DFT (PBEsol) gives monoclinic Ag2NiSn (Pm, monoclinic) a formation energy per atom of 0.01 eV per atom.

DFT (r2SCAN) gives NdPd2Si2 (I4/mmm) (+1.6% biaxial strain in the (001) plane) a net magnetization of 0.66 Bohr magnetons per atom.